Mg3V2O8 (Cmce), As substituting for O (site 1 of 3), 1 in 16; PBEsol+DMFT; largest lasting moment of a d shell in the paramagnet: 0.206 μB; largest instantaneous moment of a d shell: 1.561 μB
(001)-oriented Pd3AgZn surface (#12), 7.0 Å thick film; hybrid DFT (HSE06); computed band gap: 0.0 eV
(010)-oriented SrHOI surface (#62), 8.4 Å thick film; hybrid DFT (HSE06); electron affinity: 1.4 eV
Ca2LaInSe4 (#10); MS1; formation energy: -1.7 eV/atom
(100)-oriented HfWO4 surface (#65), 13.5 Å thick film; DFT (PBEsol); density of states within about 0.2 eV of the Fermi level: 0.378 states/eV per atom
Nb2AlC MAX phase, As incorporated on the Nb sublattice, site fraction 1/16; HSE12s; density of states within about 0.4 eV of the Fermi level: 0.309 states/eV per atom
Si5CGe4 (#82); GFN1-xTB (tight binding); volume: 20 Å³/atom
(11-20)-oriented CaZnGe surface (#194), 4.2 Å thick film; DFT (r2SCAN); ionization energy: 3.3 eV